Formula & Space group & Case & Method & Formation energy E$_{f}$ [eV] \\
\hline
tetragonal BaPdF$_{4}$ & I4/mcm & neutral hydrogen interstitial, 24-atom supercell, referenced to the pure elements & MACE-MPA-0 (machine-learned potential) & 0.00 \\
tetragonal WP & I4$_{1}$md & neutral phosphorus-site vacancy, 36-atom supercell, W-rich conditions & PBEsol & 1.46 \\